First-principles data

[r2SCAN meta-GGA] Ti at the Mo Σ3 (111) symmetric tilt GB with [1-10] tilt axis (bcc), areal solute density 1/0.69 nm⁻² (remark: not checked against measurements): solute segregation energy at the fracture surface, lowest-energy site of both surfaces, relative to a substitutional site in bulk Mo (negative means attraction to the surface) = -0.08 eV